Simulation summary

In2PAs (R3m)
functional: HSE
calculated minimum direct band gap: 0.595 eV

NbLaSe₄ (I4₁/a, No. 88)
functional: HSE06@PBE
calculated minimum direct band gap: 1.791 eV

GaBi₂ScO₆ (R3, No. 146), ε_[0001] = -0.5%, uniaxial
functional: B3LYP
calculated minimum direct band gap: 4.792 eV

CdPb₃Se₄ (C2/m, No. 12), (100)-plane biaxial strain: +3%
functional: r²SCAN
calculated minimum direct band gap: 1.299 eV

tetragonal scheelite lutetium orthoniobate, at 5 GPa
functional: HSE06@PBE
calculated minimum direct band gap: 6.010 eV

MgSnSSe (P-6m2)
functional: r2SCANh
calculated minimum direct band gap: 1.254 eV

Sn₂OF₂ (C2/m, No. 12), ε_[001] = -2.25%, uniaxial
functional: LDA
calculated minimum direct band gap: 2.494 eV

sphalerite (zinc monosulfide)
functional: GGA-PBE
calculated minimum direct band gap: 2.032 eV
experimental value: band gap 3.8 eV (cubic, single crystal)